First-principles data

When Mn₃CoPt₄ in No. 12 is calculated with PET-OMat-S (machine-learned potential) (remark: not the ground state), the bulk modulus B_0 is 145 GPa.